Calculated properties

formula	symmetry	case	method	remark	surface energy [J m⁻²]	observed
cubic AlTb3(111) surface	No. 221	5.5 Å thin film	CHGNet 0.3.0 (machine-learned potential)	-	0.56	-
monoclinic As3Nb4P(010) surface	No. 8	5.1 Å thin film	PET-OMAD-S (machine-learned potential)	-	2.50	-
AlB2-type B2Sc(11-20) surface	No. 191	4.7 Å thin film	PET-OMAD-S (machine-learned potential)	-	3.13	-
cubic CoGe(110) surface	No. 221	8.3 Å thin film	DFT (PBE)	-	0.63	-
HfZrIn2	P21/m	(010) surface, 4.1 Å film	DFT (PBEsol)	-	1.42	-
rhombohedral Co3Ta(0001) surface	No. 166	16.4 Å thin film	EAM (force field)	-	2.03	-
B1 CSn(001) surface	-	11.9 Å thin film	PBE+SOC	doubtful: it includes the strain energy of another functional's geometry	0.61	-
face-centered tetragonal In(110) surface	-	9.7 Å thin film	MACE-MPA-0 (machine-learned potential)	doubtful	0.35	In (I4/mmm): mean surface energy 0.63 J/m² (generally measured just below the melting point)
WMoSi4	Cmmm	(010) surface, 7.9 Å film	DFT (PBEsol)	doubtful: it includes the strain energy of another functional's geometry	2.65	-
trigonal CHfNW(11-20) surface	No. 156	4.5 Å thin film	PET-OMAD-S (machine-learned potential)	-	2.85	-
D022-TiGa3	I4/mmm	(100) surface, 9.5 Å film	DFT (PBEsol)	doubtful: it includes the strain energy of another functional's geometry	1.71	-
rutile HfO2	P42/mnm	(001) surface, 8.0 Å film	r2SCAN meta-GGA	-	2.25	-